Computed values

Se2S [P1] (-3.6% biaxial strain in (001), no Poisson relaxation) was studied in rev-vdW-DF2, where its directional harmonic mean hole mass ⟨1/mh*⟩⁻¹ equals 0.525 m0, its strain energy Es equals 6.766 meV per atom and its direction-averaged in-plane stress σip (positive for tension) equals -1.062 GPa.
Within r2SCAN meta-GGA, Ti2RhCu3Al2 [P3m1] is found to have a ρ of 6.451 g cm⁻³, a ⟨dNN⟩ of 2.499 Å, an a of 4.122 Å, a c-axis lattice parameter of 7.754 Å and a mean bond length between the Ti site and its 14 nearest neighbours of 2.844 Å.
Cd4Zn4Se7Te [P3m1] ([11-20], [0001] shear strain component = +2.25%) was studied in Stillinger-Weber (force field), where its strain energy Es equals 0.915 meV per atom and its stress in shear equals 0.514 GPa.
ordered Hf0.25Zr0.75O2 [I-42m] (+1.5% biaxial strain in (100), no Poisson relaxation) was studied in HSE06 hybrid DFT, where its calculated min. direct gap equals 5.694 eV and its median optical transition energy E_med equals 9.732 eV.
La2Pt3Hg3 [Amm2] was studied in r2SCAN meta-GGA, where its density of states within about 0.2 eV of the Fermi energy equals 0.481 states/eV per atom.
HfNb4Se7Te3 [P3m1] was studied in r2SCAN+rVV10, where its density of states within about 0.4 eV of the Fermi energy equals 0.493 states/eV per atom.
Ta6GeSb [Pm-3] was studied in MACE-MPA-0 (machine-learned potential), where its lowest zone-center optical phonon frequency (negative if imaginary) equals 77.42 1/cm.
Within DFT (PBEsol), Y4Ga5Ge [C2/m] is found to have a volume of 21.1 Å3/atom.